First-principles data

1. a-InGaZnO4 obtained at a quenching rate of 3 K ps⁻¹, O atom (neighbours Ga at 1.86 Å (which has 4 O), Zn at 2.02 Å (4 O), Zn at 2.08 Å (4 O), Zn at 2.17 Å (4 O); 2.56 Å from the defect) at an O vacancy (charge +2; the missing O was bonded to 1 In and 2 Ga; nearest metals Ga at 2.4 Å, Zn at 2.7 Å, Ga at 2.7 Å, In at 2.8 Å and Zn at 2.8 Å): LAK ΔSCF on r2SCAN geometries (remark: not checked against measurements; a learned potential made the glass; without the cell's charged background, about 0.2 eV higher per unit of positive charge) core-level O 1s binding-energy shift (relative to its element's mean in the defect-free film) 0.53 eV